Calculated properties

Q: What does r2SCAN molecular dynamics give for one impact of a neutral 25 eV Br atom on Br-Si(100)(2×1) with one Si-Br bond on each dimer atom (normal incidence, aim point 0.1 Å from the highest-lying Si, line–atom distances 0.77 Å (Br, 2.1 Å above top) and 0.10 Å (Si, at top), 0 K slab, depth = distance below the highest host atom, negative when above) (remark: one trajectory, not a mean)?
A: The depth of the projectile (at 47.8 fs) is -3.04 Å, the depth of the projectile (at 63.9 fs) is -2.70 Å, the depth of the projectile (at 160.2 fs) is -1.33 Å, the depth of the projectile (at 285.5 fs) is -1.53 Å, the depth of the projectile (at 369.5 fs) is -2.58 Å and the depth of the projectile (at 495.2 fs) is -2.56 Å.